First-principles data

At the BLYP level, tetragonal ZnF2 (remark: the highest of several in any direction) shows a zone-center LO phonon frequency of 453 1/cm.

At the r2SCAN+D4 level, Li2ZrF6 (P-31m) (remark: the highest of several in any direction) shows a zone-center LO phonon frequency of 638 1/cm.

According to r2SCAN+rVV10, Nb3KO8 (Cmcm, No. 63) (remark: the highest of several in any direction) has a zone-center LO phonon frequency of 1006 1/cm.

According to r2SCAN+D4, double perovskite WMgBa2O6 (remark: the highest of several) has a zone-center LO phonon frequency of 708 1/cm.

According to r2SCAN+D3, wulfenite (PbMoO4) (I41/a) (remark: D3 may have made this false; the highest of several in any direction) has a zone-center LO phonon frequency of 897 1/cm.

At the r2SCAN0 level, spinel Ga2ZnO4 (remark: the highest of several) shows a zone-center LO phonon frequency of 705 1/cm.

At the revPBE level, orthorhombic K3SbS4 (remark: the highest of several in any direction) shows a zone-center LO phonon frequency of 369 1/cm.

According to revPBE, tetragonal MoSrO4 (remark: the highest of several in any direction) has a zone-center LO phonon frequency of 875 1/cm.

At the r2SCAN meta-GGA level, corundum-type Cr2O3 (remark: the highest of several in any direction; with HSE06's ε∞) shows a zone-center LO phonon frequency of 747 1/cm.

At the DFT (PBE) level, pyrochlore Hf2La2O7 (Fd-3m, No. 227) (remark: the highest of several) shows a zone-center LO phonon frequency of 620 1/cm.

At the r2SCAN+D4 level, wurtzite AlN (P63mc, No. 186) (remark: the highest of several in any direction) shows a zone-center LO phonon frequency of 932 1/cm. Experimentally, AlN (P63mc) has a zone-centre LO phonon of 912 cm⁻¹ (hexagonal, single crystal, E1, infrared spectroscopy).